| Crystal | Symmetry | Case | Theory | Remark | Magnetic moment of Sc at the site nearest the fault plane [Bohr magnetons] | m_Sc away from the fault (bulk-like site) [Bohr magnetons] |
|---|---|---|---|---|---|---|
| RuAl | Pm-3m, no. 221 | Sc occupying the Ru site at the (110) glide plane, sheared to the top of the [001] slip barrier, | r2SCAN | this method probably overstates the magnetism | 0.01 | 0.01 |